alpha-alumina (R-3c), substitutional copper on the aluminum site, charge 0, spin 1, about C3 symmetry, nucleus: Al with 6 O at 1.86 to 1.97 Å, 2.64 Å from the atom with the most spin by r2SCAN on HSE06 geometries (remark: the isotropic part lacks core polarization) -> isotropic hyperfine parameter a for ²⁷Al -4.08 MHz, ²⁷Al anisotropic hyperfine constant b (A∥ = a + 2b) 0.67 MHz
Si(111) capped by a monolayer of H, one on each topmost Si, etch step (*Si)SiHF2 + HF(g) → *SiH + SiHF3(g) (HF breaking the last Si-Si back bond), in-plane supercell area: 1.15 nm2 by transition-state theory on r2SCAN+rVV10 (remark: this method missed its lab check on barriers) -> log10 of the reaction rate per free site (s⁻¹) from the gas at 1 Torr and 25 °C -14.1, log10 of the reaction rate per free site (s⁻¹) from the gas at 1 Torr and 250 °C -7.0, log10 of the reaction rate per free site (s⁻¹) from the gas at 1 Torr and 600 °C -3.1, log10 of the surface reaction rate constant in s⁻¹ at 25 °C, from the adsorbed state -9.1, log10 of the surface reaction rate constant in s⁻¹ at 250 °C, from the adsorbed state -0.3
reaction Mo((CH3)3CN)2(N(CH3)2)2* → Mo((CH3)3CN)(N(CH3)2)2* + (CH3)3CN* on Si-terminated tetragonal MoSi2(112) by optB88-vdW//rev-vdW-DF2 (remark: the same calculation in rev-vdW-DF2 missed its lab check; only an estimate, as no saddle converged) -> intrinsic activation energy of the surface step, from the adsorbed reactant 1.75 eV, transition-state energy relative to the gas-phase reactant -1.50 eV
aluminum and germanium co-doped monoclinic Hf0.5Zr0.5O2 (P21/c) on 12.5% and 6.25% of cation sites respectively, with 3.12% of O sites vacant for charge compensation, unstressed, disorder represented by a single Hf13Zr13Al4Ge2O62 quasirandom cell by HSE06 on r2SCAN+rVV10 geometries (remark: not checked against measurements; the polar phase is strongly distorted) -> shift of the highest occupied level from its position in the polar Pca2_1 phase, using anion alignment 0.07 eV, anion-aligned conduction band edge, with the polar Pca21 phase's conduction band edge as zero -0.13 eV
amorphous In-Ga-Zn oxide (In:Ga:Zn = 2:2:1), O atom (bonded to 2 In and 1 Ga at 1.84 to 2.30 Å), defect-free, quenched sample 1 by LAK on r2SCAN geometries (remark: such values missed their lab check; a learned potential made the glass) -> C_Q (e²qQ/h) of ¹⁷O 4.86 MHz
Al(dmap)(CH3)2 adsorbed on Al-terminated θ-CuAl2(001), dmap: 1-dimethylamino-2-propoxide by rev-vdW-DF2 (remark: this method missed its lab check on binding energies) -> free energy of adsorption with harmonic vibrational contributions at 200 °C and 10 Pa -0.19 eV, free energy of adsorption with harmonic vibrational contributions at 300 °C and 10 Pa 0.11 eV, free energy of adsorption with harmonic vibrational contributions at 400 °C and 10 Pa 0.40 eV
amorphous multicomponent oxide with In, Ga and Zn cations in a mole ratio of 2:1:2, O atom (bonded to 3 In and 1 Zn at 1.89 to 2.29 Å), quenched structure 1, no defects by r²SCAN (remark: such values missed their lab check; a learned potential made the glass; the sign means little, as η is near 1) -> C_Q (e²qQ/h) of ¹⁷O 1.32 MHz, η (EFG) 1
silicon–hydrogen bond hydrolysis by liquid water for silicon modeled as a Si(SiH3)2(OH)-H cluster, neat H₂O, associative path, 3 added explicit H₂O by r2SCAN-D4/SMD//B3LYP-D4 (remark: this method missed its lab check; the change with temperature is unreliable) -> per-bond log10 TST rate (rate in s⁻¹) in water alone at T = 80 °C -0.6, per-bond log10 TST rate (rate in s⁻¹) in water alone at T = 160 °C 0.2
OH-covered SiO2 (0001) surface (α-quartz model) with 9.7 silanediol-type hydroxyls per nm², counted as OH, etch step (*O)2Si(OH)2 + COF2(g) → (*O)2SiF(OH) + COF(OH)(g) (COF2 replacing OH), in-plane supercell area: 1.44 nm2 by HSE06-D3(BJ)//r2SCAN+rVV10 (remark: not checked against measurements) -> adsorption energy of the unreacted molecule (negative = exothermic) -0.25 eV, energy of reaction between the separated reactants and the separated products -0.47 eV, reaction energy from the separated reactants to the adsorbed products, before desorption -1.24 eV, desorption energy of the gaseous reaction product 0.77 eV
gallium arsenide, substitutional bismuth on the gallium site by r2SCAN with HSE06 band edges -> minimum stable charge state 0.00 e
the reaction Ru(cyclo[C(CHCH3)CHCHCHCH])(dmpd)* → Ru(dmpd)* + cyclo[C(CHCH3)CHCHCHCH]* on Ru(10-11), dmpd: 2,4-dimethylpentadienyl by optB88-vdW//rev-vdW-DF2 (remark: the same calculation in rev-vdW-DF2 missed its lab check; close to its periodic image, so may depend on the cell's size; the barrier may be too low, as DFT didn't follow the whole path; the saddle is mainly another motion than the bond's breaking) -> intrinsic activation energy of the surface step, from the adsorbed reactant 0.45 eV
nitrogen dangling bond (backed by two gallium atoms and one aluminum atom) with added hydrogen near the interface of Al0.25Ga0.75N(0001) with Al2O3, N-face Al0.25Ga0.75N(000-1)/Al2O3, interface no. 2, 1.3 Å on the Al0.25Ga0.75N side by HSE (remark: one site in one model; a lower structure may be missing; not checked against measurements) -> H binding energy at fixed charge state q = 0 (free-atom reference, positive = bound) 4.81 eV, binding energy (BE) relative to gas-phase atomic H (EF − E_VBM = 0 in Al0.25Ga0.75N, positive means bound) 4.81 eV, Eb vs. free H atom (EF = Ev + Eg/2 in Al0.25Ga0.75N, > 0 if bound) 4.51 eV, energy gain on capture of a neutral H atom from vacuum (Fermi level at the Al0.25Ga0.75N conduction-band minimum, positive if exothermic) 2.66 eV
Si0.5Ge0.5(100)-(2×1), with one Cl on each dimer atom, etch step (*Ge)SiCl3 → *GeCl + SiCl2(g) (SiCl2 leaving; once the site has reacted with 2 HCl), at the Si that starts bonded to Cl at 2.03, Cl at 2.03, Cl at 2.04 and Ge at 2.43 Å, whose 2.03 Å bond breaks, whose 2.43 Å bond breaks, 1.22 nm² cell by rev-vdW-DF2//r2SCAN+rVV10 (remark: r2SCAN+rVV10 missed its lab check on desorption; includes the strain of a crowded layer; may include the relief of strain in an etched pit; one random arrangement of the alloy) -> reaction energy to separated products 1.64 eV, energy required to desorb the volatile reaction product 0.40 eV
β-Si3N4(0001) with 6.0 NH2 and 6.0 NH per nm², Si atom (in C3H7Cl2Si; bonded to C and 2 Cl, and to N of the surface) of the adsorbed product of the step N-H* + Si(nPr)Cl3 → N-Si(nPr)Cl2* + HCl, coverage 0.67 per nm² by PBEsol ΔSCF on r2SCAN+rVV10 geometries (remark: its lab check passed, but had no case like this; the product may have lower forms) -> silicon 2p3/2 ionisation energy referred to the adsorbate-free surface's vacuum level after calibration against a single measured line 106.18 eV, silicon 2p3/2 core-electron binding energy shift (ΔCEBE) from the same level in the substrate 1.63 eV
gas-phase dissociative electron attachment e⁻ + Si(NEtMe)(OMe)3 → Si(NEtMe)(OMe)2 + OCH3⁻ by PBE0-D3(BJ)//ωB97X-D3(BJ) (remark: not checked against measurements) -> thermodynamic threshold (T = 0 K) 3.58 eV
gas-phase dissociation (CF3)2CHOH⁻ (rearranged) → (CF3)2COH⁻ + H, parent molecule: hexafluoroisopropanol by ωB97M-V//ωB97X-D3(BJ) (remark: not checked against measurements) -> fragmentation energy at 0 K 2.09 eV